Calculated properties

Within r²SCAN+rVV10, platinum(II) nitrate (P2_1/c, No. 14) is found to have a bulk modulus B of 35 GPa.
Within r2SCAN, IrSnAgS3 (Cmcm, No. 63) is found to have a bulk modulus B of 79 GPa.
C17H14CuN5S (P-1) was studied in r²SCAN+rVV10, where its bulk modulus B equals 14 GPa.
Within r2SCAN, W3Nb2Ta4 (P-3m1, No. 164) is found to have a bulk modulus B of 230 GPa.
GaHg2CuSe4 (I-4, No. 82) was studied in r²SCAN+rVV10, where its bulk modulus B equals 62 GPa.
Within r2SCAN, RhHf6Se2 (P-62m, No. 189) is found to have a bulk modulus B of 140 GPa.
ZrAm6O12 (R-3, No. 148) was studied in r2SCAN, where its bulk modulus B equals 158 GPa.
Fe2YO4 (P-1, No. 2) was studied in r²SCAN+U, where its bulk modulus B equals 158 GPa.
Within r2SCAN, YCo4Ge6 (I-42m) is found to have a bulk modulus B of 144 GPa.
AuKBr4 (P2_1/c, No. 14) was studied in r²SCAN+rVV10, where its bulk modulus B equals 16 GPa.
strontium trisulfide (P-42_1m, No. 113) was studied in r2SCAN, where its bulk modulus B equals 43 GPa.
ZrY4Sb5 (I4/m, No. 87) was studied in r²SCAN+rVV10, where its bulk modulus B equals 72 GPa.